DFT results

According to GGA-PBEsol, the (101̄0) facet of wurtzite BP (11.0 Å slab) has an average nearest-neighbour interatomic distance of 1.913 Å, a height difference between the highest and lowest nuclei in the film of 9.199 Å and a minimum nearest-neighbour distance of 1.826 Å.